cubic GaAs, S-for-As substitution (S_As), defect charge of +1 / r2SCAN / d(S–Ga) for the 4 closest Ga atoms 2.49 Å / spring constant along the S–Ga axis for each of the 4 nearest Ga atoms 2.1 eV/Å²
β-Ga2O3, Ta-for-Ga substitution (Ta_Ga), octahedral Ga site, +2 charge state, free-carrier scattering neglected, defect concentration 1×10²⁰ cm⁻³, directionally averaged / r2SCAN + T-matrix and Boltzmann transport (remark: this method missed its lab check on dopants that give free carriers; the defect's scattering is probably a little low) / lattice thermal conductivity at room temperature with defect scattering from force-constant changes only 15.7 W/m-K
Ta substituting for one Co atom at a depth of 4.1 Å in Al/Co-terminated CoAl(110) / r2SCAN+rVV10 on rescaled rev-vdW-DF2 geometries (remark: the same calculation in rev-vdW-DF2 missed its lab check on pure metals; the slab may have a lower magnetic state; run without spin, though it may be magnetic) / substitution energy of Ta for Co relative to solid Ta and ferromagnetic bulk Co 3.13 eV
free-standing monolayer InSe with one Se vacancy in the upper face, 63-atom supercell of the sheet / HSE06+rVV10 on r2SCAN+rVV10 geometries / highest filled level relative to the vacuum (upper face) -6.11 eV / lowest empty level relative to the vacuum (upper face) -4.07 eV
thermal Ir ALD on Ir(111) with (EtCp)Ir(COD) as the precursor and N2H4 as the co-reactant, doses: 10 Pa for 2 s then 100 Pa for 10 s, with 5 s purges, cod: 1,5-cyclooctadiene / a mean-field microkinetic model on r2SCAN+rVV10//rev-vdW-DF2 (worse than guessing on published processes) (remark: this model missed its lab check; the model has no sink for the precursor's carbon, so any that stays limits growth; no growth of Ir; that may be false, as this functional puts deposition too far uphill) / net Ir deposition per ALD cycle at 100 °C 0.00 atoms/nm² / net Ir deposition per ALD cycle at 300 °C 0.011 atoms/nm²
unsupported 7-cation-layer Hf0.5Zr0.5O2 (110) slab cleaved from the tetragonal P42/nmc phase, Miller indices referred to a 3.6 × 3.6 × 5.2 Å cell, alternating Hf and Zr planes, clean surface / r2SCAN+rVV10 (remark: not checked against measurements; the film left that phase as it relaxed, and what it became depends on the search) / surface excess energy per unit area relative to the parent crystal, averaged over both sides 1.625 J/m² / relative energy ΔE referenced to monoclinic P21/c bulk 474.9 meV per cation / absolute difference in E_vac between the top and bottom surfaces 0.10 eV
Ru at the Cu(111)/β-Si3N4(0001) coincidence interface, energetically preferred site, 0.50 nm² of interface per solute atom, 9:1 surface cells matched at 0°, mismatch strain of -0.3% and -0.3% taken up by Si3N4 / r2SCAN (remark: an idealized interface, with no sites tried inside the Si3N4) / r_min(Ru–N) measured from the solute 2.05 Å / r_min(Ru–Si) measured from the solute 2.43 Å / r_min(Ru–Cu) measured from the solute 2.47 Å / QTAIM charge of the Ru solute -0.13 e / μ_Hirshfeld(Ru solute) 0.00 Bohr magnetons / volume of the Voronoi polyhedron around the Ru solute 12.6 Å^3
ordered PbZr0.5Ti0.5O3 (R3m), C in an interstitial position (C_i), optimal growth conditions for doping, C at -0.09 eV on a chemical-potential scale where the pure element is 0 / r2SCAN with HSE06 band edges (remark: a lower state may be missing; not checked against measurements) / ΔEf(q = +4) with the Fermi energy at the VBM -5.67 eV / ΔEf(q = +2) with the Fermi energy at the VBM -0.47 eV / ΔEf(q = +1) with the Fermi energy at the VBM 2.48 eV / ΔEf(q = 0) with the Fermi energy at the VBM 4.72 eV / ΔEf(q = -1) with the Fermi energy at the VBM 7.00 eV / ΔEf(q = -2) with the Fermi energy at the VBM 9.53 eV